First-principles data

Compound	Space group	Method	Result
Ta2Al4C5	R-3m	r2SCAN meta-GGA	average Bader volume per Ta atom 11.2 Å³; average Bader volume per Al atom 4.1 Å³; average Bader volume per C atom 16.9 Å³
Yb2FeC4	Ibam	r2SCAN meta-GGA	formation enthalpy -0.22 eV atom⁻¹